{"formula": "cubic ZrB12 (111) contact on trigonal Mg4Ta2O9 (0001)", "xc": "r²SCAN+rVV10 with HSE06 band edges", "remark": "this method failed a lab check: a barrier's change between two metals on one substrate", "Φ_Bn [eV]": 2.37, "Φ_Bp [eV]": 3.52}
{"formula": "bilayer with PtSTe on top of ZrNCl", "xc": "r²SCAN+rVV10", "remark": "unreliable, as it has next to no gap", "adhesion energy [meV Å⁻²]": 12.8, "d_interlayer [angstrom]": 3.69, "interface dipole Δ [eV]": -0.0667}
{"formula": "GaAs (100)–Au interface", "xc": "r²SCAN with HSE06 band edges", "remark": "this method failed a lab check: a barrier's change between two contacts on one III–V crystal; this method failed a lab check: a barrier's change between two nitrides or other such compounds on Si or Ge", "Φ_Bn [eV]": 0.756, "Φ_Bp [eV]": 0.469, "experiment": "Au on GaAs: Schottky barrier for electrons = 0.89 eV (300 K, n-type), Schottky barrier for holes = 0.42 eV (300 K, p-type, vacuum-cleaved surface, photoelectric)"}
{"formula": "Si (110)–Ti5Si3 interface, with interfacial In", "xc": "r²SCAN with HSE06 band edges", "remark": "this method failed a lab check: a barrier's change on adding atoms", "Φ_Bn [eV]": 0.309, "Φ_Bp [eV]": 0.810}